Simulation summary

| Formula | Symmetry | System | Method | Result |
|---|---|---|---|---|
| monoclinic zirconium dioxide | - | W substitutional on Zr (W_Zr) | DD-RSH-CAM | closest tungsten–oxygen distance, charge state +2 1.83 Å; distance of the W atom from the lattice site, charge +2 0.04 Å; closest tungsten–oxygen distance, charge state +1 1.90 Å; distance of the W atom from the lattice site, charge +1 0.04 Å; closest tungsten–oxygen distance, charge state 0 2.02 Å; distance of the W atom from the lattice site, charge 0 0.05 Å |
| ordered Hf₀.₅Zr₀.₅O₂ | No. 4 | W substitutional on Hf (W_Hf), ordered alloy | HSE | closest tungsten–oxygen distance, charge state -4 2.00 Å; distance of the W atom from the lattice site, charge -4 0.76 Å |